Calculated properties

r2SCAN meta-GGA gives a neutral Zn vacancy (site 1 of 2) in MgCdZn6Se8 in P-4m2 (32-atom cell, from the pure elements) an E_form of 3.82 eV. MS0 gives the In_Hf (q = 0) defect in InRu2Hf in P4/mmm, tetragonal (32-atom cell, from the pure elements) (remark: doubtful: it includes the strain energy of another functional's geometry) an E_form of 1.91 eV. r2SCAN meta-GGA gives a neutral Pt vacancy (next to 2 Hf and 10 Pt) in HfPt8 in I4/mmm (27-atom cell, Pt-rich) an E_form of 1.01 eV. r2SCAN meta-GGA gives the Va_As (q = 0) defect (next to 3 Ir and 6 Zr) in IrZrAs in P31m, trigonal (27-atom cell, from the pure elements) an E_form of 2.44 eV. r2SCAN meta-GGA gives a neutral Ru vacancy in RuPtNi2Al2 in P4mm (24-atom cell, from the pure elements) an E_form of 0.95 eV. DFT (PBEsol) predicts that the Va_Ga (q = 0) defect (site 2 of 3) in Ga5CoIr6 in Immm, orthorhombic (24-atom cell, from the pure elements) has an E_form of 1.62 eV. r2SCAN meta-GGA predicts that the Rh_Al (q = 0) defect in AlRh3 in P4/mbm, tetragonal (32-atom cell, Al-rich) has an E_form of 3.38 eV. PET-OMat-S (machine-learned potential) gives a neutral Ti-on-Ge antisite (next to 2 Ge and 8 Mo) in Ti2Mo8Ge3Si3 in P1 (32-atom cell, from the pure elements) an E_form of 0.69 eV. DFT (PBEsol) predicts that the H_i (q = 0) defect in Al4Cu in I4/mmm, tetragonal (25-atom cell, Al-rich) has an E_form of 0.60 eV. vdW-DF3-opt2 predicts that the H_i (q = 0) defect in MgO in Ibam, orthorhombic (48-atom cell, Mg-rich) (remark: doubtful: it includes the strain energy of another functional's geometry) has an E_form of 2.22 eV. DFT (PBEsol) predicts that the Va_Sn (q = 0) defect (site 1 of 2) in Sn4CoSc in Fmmm, orthorhombic (24-atom cell, from the pure elements) has an E_form of 1.48 eV. DFT-LDA gives the Va_Te (q = 0) defect (site 3 of 4) in Sn3Ge3Se2Te4 in P1, triclinic (24-atom cell, from the pure elements) (remark: doubtful: it includes the strain energy of another functional's geometry) an E_form of 2.65 eV. r2SCAN+D4 gives the Va_As (q = 0) defect (next to 3 Ga and 1 In) in Ga3In3As2Sb4 in Cm, monoclinic (36-atom cell, from the pure elements) (remark: doubtful: it includes the strain energy of another functional's geometry) an E_form of 2.81 eV. r2SCAN+SOC gives the Cu_Zr (q = 0) defect in GaCuZr4 in I422, tetragonal (24-atom cell, from the pure elements) (remark: doubtful: it includes the strain energy of another functional's geometry) an E_form of 1.40 eV. r2SCAN meta-GGA gives the O_i (q = 0) defect in BiLa2O5 in C2, monoclinic (32-atom cell, from the pure elements) (remark: doubtful: a reported test of magnetic order or of stability may not show what is said of it) an E_form of -1.10 eV. TM gives the La_Ta (q = 0) defect in Ir2Ta2La in I4/mmm, tetragonal (25-atom cell, from the pure elements) (remark: doubtful: it includes the strain energy of another functional's geometry) an E_form of 1.00 eV.